Simulation summary

r2SCAN on HSE06 geometries run on 4H-silicon carbide, complex formed by vanadium substituting for Si and B substituting for Si, 4H polytype, charge -1, spin 1/2, on the hexagonal site of Si and the quasi-cubic site of Si, about C1 symmetry, nucleus: V with 4 C at 1.95 to 2.02 Å, part of the defect and with the most spin finished: net spin on the atom (in its Voronoi cell) = 0.976 electrons
DD-PBE0 on HSE06 geometries run on monoclinic HfO2 (space group P21/c), Ba on Hf's site next to Ta on Hf's site, charge -2, spin 1/2, about C1 symmetry, nucleus: Hf with 7 O at 2.05 to 2.25 Å, 3.49 Å from the atom with the most spin finished: net spin on the atom (in its Voronoi cell) = 0.004 electrons